{"compound": "monoclinic InGa2NAsP", "space_group": "Pm, no. 6", "system": "Pm ordering, 67% unlike pairs", "method": "r2SCAN meta-GGA", "V/N [Å3/atom]": 19.4}
{"compound": "Ga4AlN2As3", "space_group": "R3m", "method": "DFT (PBEsol)", "V/N [Å3/atom]": 17.6}
{"compound": "orthorhombic dipotassium ditelluride", "space_group": "Pbam, no. 55", "method": "HSE06 hybrid DFT", "density [g/cm³]": 3.776, "mean NN distance [Å]": 3.175, "unit-cell edge length a [Å]": 5.678, "unit-cell parameter b [Å]": 10.88, "lattice parameter c [Å]": 4.747, "K-site bond length averaged over the 11 nearest neighbours [Å]": 3.705}
{"compound": "Pb2Sn2STe3", "space_group": "P4/mmm", "method": "PET-OMAD-S (machine-learned potential)", "incompressibility [GPa]": 44}
{"compound": "cubic TiFe4In", "space_group": "F-43m, no. 216", "method": "DFT (PBEsol)", "remark": "doubtful", "V/N [Å3/atom]": 12.8}
{"compound": "ZnCN2", "space_group": "R-3m", "method": "r²SCAN+rVV10", "remark": "doubtful", "electron effective mass [m₀]": 0.67}
{"compound": "Ti2TaMoC3", "space_group": "P-1", "system": "-0.5% biaxial strain in the (010) plane", "method": "DFT (PBEsol)", "V/N [Å3/atom]": 11.4}
{"compound": "BaB2PbO6", "space_group": "R-3", "method": "DFT-LDA", "formation energy per atom [eV per atom]": -2.49}
{"compound": "trigonal SrPd2O6", "space_group": "P-31m, no. 162", "method": "HSE12", "calculated band gap Eg [eV]": 0.00}
{"compound": "trigonal PbNi2Cl6", "space_group": "P-31m, no. 162", "method": "MACE-MPA-0 (machine-learned potential)", "isotropic shear modulus μ (Hill approximation) [GPa]": 17.36, "Hill Young's modulus EH [GPa]": 45.59, "elastic stiffness c11 [GPa]": 67.74, "elastic stiffness c12 [GPa]": 32.34, "elastic stiffness c13 [GPa]": 27.45, "elastic stiffness c33 [GPa]": 58.02}
{"compound": "orthorhombic Hf2NbSi2Ge", "space_group": "Cmmm, no. 65", "method": "HSE06 hybrid DFT", "remark": "without LO-TO splitting", "highest Γ-point phonon frequency [cm-1]": 361}
{"compound": "CdZnPbO4", "space_group": "P2/m", "method": "MACE-MPA-0 (machine-learned potential)", "min. optical phonon freq. at Γ (imag. as negative) [cm-1]": -50.67}